First-principles data

Task: estimate the r2SCAN result for Sc2Pd3Ag4 (C2/m).
Answer: absorption of a small sphere in water (400 to 700 nm) 14 μm²/μm³ and absorption of a small sphere in water (700 to 1350 nm) 8.3 μm²/μm³